Task: estimate the r²SCAN+rVV10 result for rhombohedral Ca<sub>3</sub>La<sub>3</sub>YS<sub>8</sub> (#166).
Answer: volume 25 Å³/atom

Q: What does r²SCAN+U give for K3BiPu2O9 (C2)?
A: The volume is 16 Å³/atom.